Computed values

amorphous 3:1:1 indium-gallium-zinc oxide, O atom (bonded to 3 In and 1 Ga; 3.85 Å from the defect) at an O vacancy holding two H (charge 0; as two H on metals; the missing O was bonded to 2 In and 2 Zn; nearest metals Zn at 1.9 Å, In at 2.2 Å, Zn at 2.5 Å, In at 2.5 Å and Zn at 3.0 Å)
functional: r²SCAN
remark: such values missed their lab check; a learned potential made the glass
quadrupole coupling C_Q of ¹⁷O: 3.35 MHz
field-gradient asymmetry η: 0.09

amorphous In-Ga oxide (In:Ga = 3:1), O atom (bonded to 4 In; 3.60 Å from the defect) at an O vacancy (charge +2; the missing O was bonded to 3 In; nearest metals In at 2.3 Å, In at 2.5 Å, In at 2.6 Å, In at 2.6 Å and Ga at 3.5 Å)
functional: HSE06 on r2SCAN geometries
remark: such values missed their lab check; a learned potential made the glass; the sign means little, as η is near 1
quadrupole coupling C_Q of ¹⁷O: -3.32 MHz

reduced-density amorphous InGaZnO<sub>4</sub> (ρ = 4.75 g cm⁻³), O atom (bonded to 1 In and 2 Ga; 1.83 Å from the defect) at an O vacancy (charge +2; the missing O was bonded to 2 In and 1 Ga; nearest metals Ga at 1.7 Å, In at 2.5 Å, In at 2.7 Å, Zn at 3.1 Å and In at 3.4 Å)
functional: LAK on r2SCAN geometries
remark: such values missed their lab check; a learned potential made the glass
quadrupole coupling C_Q of ¹⁷O: 5.34 MHz

amorphous ternary oxide containing indium and zinc in a mole ratio of 1 to 5, O atom (bonded to 1 In and 3 Zn at 1.92 to 2.13 Å) (the lower in coupling of 2 such), defect-free quenched configuration #2
functional: r2SCAN with semicore states
remark: such values missed their lab check; a learned potential made the glass; the sign means little, as η is near 1
quadrupole coupling C_Q of ¹⁷O: -1.37 MHz

amorphous ternary oxide containing indium and gallium in a mole ratio of 1 to 1, O atom (bonded to 3 Ga; 2.83 Å from the defect) at an O vacancy holding one H (charge -1; as H on metal; the missing O was bonded to 2 In and 1 Ga; nearest metals Ga at 1.7 Å, In at 2.3 Å, In at 2.4 Å, Ga at 3.1 Å and In at 3.2 Å)
functional: r²SCAN
remark: such values missed their lab check; a learned potential made the glass; metals trap two of the electrons, and in HSE06 such forms are almost never as stable as charge +1
quadrupole coupling C_Q of ¹⁷O: 5.44 MHz
field-gradient asymmetry η: 0.38

amorphous ternary oxide containing indium and gallium in a mole ratio of 1 to 2, O atom (bonded to 1 In and 2 Ga; to 3 Ga without the defect; 2.80 Å from the defect) at interstitial H (charge -1; as H on metal; nearest metals Ga at 1.5 Å, Ga at 2.2 Å, Ga at 2.8 Å, Ga at 3.1 Å and Ga at 3.7 Å)
functional: r²SCAN
remark: such values missed their lab check; a learned potential made the glass; usually not the lowest form at this charge; includes a lasting rearrangement of the glass; the sign means little, as η is near 1
quadrupole coupling C_Q of ¹⁷O: -4.53 MHz
field-gradient asymmetry η: 0.90

amorphous ternary oxide containing indium and zinc in a mole ratio of 1 to 3, O atom (bonded to 4 Zn; 2.72 Å from the defect) at interstitial H (charge -1; as H on metal; nearest metals Zn at 1.7 Å, Zn at 1.7 Å, Zn at 2.6 Å, Zn at 2.6 Å and Zn at 2.7 Å)
functional: r²SCAN
remark: such values missed their lab check; a learned potential made the glass; usually not the lowest form at this charge; the sign means little, as η is near 1
quadrupole coupling C_Q of ¹⁷O: -2.33 MHz
field-gradient asymmetry η: 0.96

amorphous In-Ga-Zn oxide (In:Ga:Zn = 2:1:1), O atom (bonded to 3 In and 1 Zn; 3.22 Å from the defect) at an O vacancy (charge 0; the missing O was bonded to 1 In and 2 Ga; nearest metals Ga at 1.6 Å, Ga at 1.6 Å, In at 2.1 Å, Zn at 3.2 Å and In at 3.2 Å)
functional: LAK on r2SCAN geometries
remark: such values missed their lab check; a learned potential made the glass
quadrupole coupling C_Q of ¹⁷O: 2.46 MHz

amorphous 3:1:2 indium-gallium-zinc oxide, O atom (bonded to 3 In and 1 Zn; 3.34 Å from the defect) at an O vacancy holding one H (charge +1; as H on metal; the missing O was bonded to 3 In and 1 Ga; nearest metals In at 2.0 Å, In at 2.2 Å, In at 2.3 Å, Ga at 2.8 Å and Zn at 3.2 Å)
functional: HSE06 on r2SCAN geometries
remark: such values missed their lab check; a learned potential made the glass
quadrupole coupling C_Q of ¹⁷O: 4.20 MHz

a-Ga<sub>2</sub>O<sub>3</sub>, O atom (bonded to 3 Ga; 2.58 Å from the defect) at interstitial H (charge -1; as H on metal; nearest metals Ga at 1.6 Å, Ga at 2.1 Å, Ga at 2.8 Å, Ga at 2.8 Å and Ga at 3.5 Å)
functional: HSE06 on r2SCAN geometries
remark: such values missed their lab check; a learned potential made the glass; usually not the lowest form at this charge
quadrupole coupling C_Q of ¹⁷O: 5.18 MHz

amorphous 1:2:1 indium-gallium-zinc oxide, O atom (bonded to 1 In and 2 Ga at 1.89 to 2.13 Å), defect-free quenched configuration #4
functional: LAK on r2SCAN geometries
remark: such values missed their lab check; a learned potential made the glass
quadrupole coupling C_Q of ¹⁷O: 5.49 MHz

amorphous In-Ga-Zn oxide (In:Ga:Zn = 3:2:1), O atom (bonded to 1 In and 2 Ga; 2.85 Å from the defect) at an O vacancy (charge +2; the missing O was bonded to 2 In and 2 Ga; nearest metals In at 2.2 Å, Ga at 2.2 Å, Ga at 2.3 Å, In at 2.4 Å and In at 3.0 Å)
functional: HSE06 on r2SCAN geometries
remark: such values missed their lab check; a learned potential made the glass; includes a lasting rearrangement of the glass
quadrupole coupling C_Q of ¹⁷O: 4.58 MHz

a-In<sub>2</sub>O<sub>3</sub>, O atom (bonded to 4 In at 2.11 to 2.35 Å), defect-free quenched configuration #4
functional: r²SCAN
remark: such values missed their lab check; a learned potential made the glass
quadrupole coupling C_Q of ¹⁷O: 3.12 MHz
field-gradient asymmetry η: 0.62

amorphous In-Ga-Zn oxide (In:Ga:Zn = 4:2:3), O atom (bonded to 1 Ga and 1 Zn; to 1 In, 1 Ga and 1 Zn without the defect; 2.16 Å from the defect) at an O vacancy (charge +2; the missing O was bonded to 1 In, 2 Ga and 1 Zn; nearest metals In at 2.2 Å, Ga at 2.2 Å, Ga at 2.4 Å, Zn at 3.1 Å and Ga at 3.2 Å)
functional: LAK on r2SCAN geometries
remark: such values missed their lab check; a learned potential made the glass; the structure isn't a minimum in HSE06; the sign means little, as η is near 1
quadrupole coupling C_Q of ¹⁷O: -4.28 MHz

amorphous ternary oxide containing gallium and zinc in a mole ratio of 2 to 1, O atom (bonded to 2 Ga and 1 Zn; 3.89 Å from the defect) at interstitial H (charge +1; as a hydroxyl; nearest metals Ga at 2.2 Å, Ga at 2.3 Å, Ga at 2.6 Å, Ga at 2.8 Å and Ga at 3.4 Å)
functional: r²SCAN
remark: such values missed their lab check; a learned potential made the glass
quadrupole coupling C_Q of ¹⁷O: 4.42 MHz
field-gradient asymmetry η: 0.04

amorphous 1:3:6 indium-gallium-zinc oxide, O atom (bonded to 1 In and 2 Zn; 3.89 Å from the defect) at an O vacancy holding one H (charge -1; as H on metal; the missing O was bonded to 1 Ga and 3 Zn; nearest metals Ga at 1.7 Å, Zn at 2.0 Å, Zn at 2.7 Å, Zn at 3.1 Å and Zn at 3.2 Å)
functional: HSE06 on r2SCAN geometries
remark: such values missed their lab check; a learned potential made the glass; it may ionize in a larger cell; metals trap two of the electrons, and in HSE06 such forms are almost never as stable as charge +1
quadrupole coupling C_Q of ¹⁷O: 4.85 MHz

amorphous 1:1:4 indium-gallium-zinc oxide, O atom (bonded to 1 In, 1 Ga and 2 Zn; 3.61 Å from the defect) at interstitial H (charge -1; as H on metal; nearest metals Zn at 1.6 Å, Zn at 1.7 Å, Zn at 2.9 Å, Ga at 3.2 Å and In at 3.5 Å)
functional: LAK on r2SCAN geometries
remark: such values missed their lab check; a learned potential made the glass; usually not the lowest form at this charge; includes a lasting rearrangement of the glass
quadrupole coupling C_Q of ¹⁷O: 2.29 MHz

amorphous In-Zn oxide (In:Zn = 2:1), O atom (bonded to 2 In and 2 Zn at 1.96 to 2.52 Å), defect-free, quenched sample 2
functional: HSE06 on r2SCAN geometries
remark: such values missed their lab check; a learned potential made the glass
quadrupole coupling C_Q of ¹⁷O: 2.82 MHz

amorphous 1:3:2 indium-gallium-zinc oxide, O atom (bonded to 3 Ga at 1.84 to 2.08 Å), defect-free quenched configuration #7
functional: LAK on r2SCAN geometries
remark: such values missed their lab check; a learned potential made the glass
quadrupole coupling C_Q of ¹⁷O: 4.73 MHz

amorphous 5:1:6 indium-gallium-zinc oxide, O atom (bonded to 4 Zn; 3.01 Å from the defect) at interstitial H (charge -1; as a hydroxyl; nearest metals In at 2.6 Å, Zn at 2.6 Å, In at 2.7 Å, Zn at 2.7 Å and In at 2.8 Å)
functional: LAK on r2SCAN geometries
remark: such values missed their lab check; a learned potential made the glass; the structure isn't a minimum in HSE06; it may ionize in a larger cell; metals trap two of the electrons, and in HSE06 such forms are almost never as stable as charge +1
quadrupole coupling C_Q of ¹⁷O: -2.48 MHz

amorphous 1:4:1 indium-gallium-zinc oxide, O atom (bonded to 1 Ga and 2 Zn at 1.83 to 1.94 Å), defect-free quenched configuration #1
functional: r2SCAN with semicore states
remark: such values missed their lab check; a learned potential made the glass
quadrupole coupling C_Q of ¹⁷O: 5.54 MHz

amorphous ternary oxide containing indium and zinc in a mole ratio of 1 to 1, O atom (bonded to 3 In and 1 Zn; 3.30 Å from the defect) at an O vacancy (charge 0; the missing O was bonded to 2 In and 1 Zn; nearest metals Zn at 1.7 Å, In at 1.7 Å, In at 2.1 Å, In at 3.2 Å and In at 3.4 Å)
functional: HSE06 on r2SCAN geometries
remark: such values missed their lab check; a learned potential made the glass
quadrupole coupling C_Q of ¹⁷O: 1.69 MHz

amorphous 5:1:3 indium-gallium-zinc oxide, O atom (bonded to 3 In and 2 Zn at 2.04 to 2.56 Å), defect-free quenched configuration #2
functional: r2SCAN with semicore states
remark: such values missed their lab check; a learned potential made the glass
quadrupole coupling C_Q of ¹⁷O: 0.90 MHz

amorphous In-Ga-Zn oxide (In:Ga:Zn = 10:1:1), O atom (of a hydroxyl; neighbours In at 2.11 Å (which has 6 O), In at 2.14 Å (6 O); H at 0.983 Å; 0.98 Å from the defect) at interstitial H (charge -1; as a hydroxyl; nearest metals In at 2.6 Å, Ga at 2.7 Å, In at 2.7 Å, In at 3.1 Å and Zn at 3.2 Å)
functional: r²SCAN
remark: such values missed their lab check; a learned potential made the glass; metals trap two of the electrons, and in HSE06 such forms are almost never as stable as charge +1; includes a lasting rearrangement of the glass
quadrupole coupling C_Q of ¹⁷O: -6.03 MHz
field-gradient asymmetry η: 0.75